Calculated properties

Crystal; Space group; System; Theory; Remark; Energy of the true interstitial relative to the lowest-energy configuration, in which it occupies a host site [eV]
NbN; P-6m2; Sb migration by the interstitial mechanism; PBEsol on r2SCAN geometries; not checked against measurements; 2.10
niobium diboride (NbB₂); P6/mmm; gold interstitial migration; optB86b-vdW on r2SCAN geometries; not checked against measurements; 4.42
Nb2N; P-31m; Ta migration by the interstitial mechanism; optB86b-vdW on r2SCAN geometries; "not checked against measurements; a lower, disordered structure isn't counted"; 0.33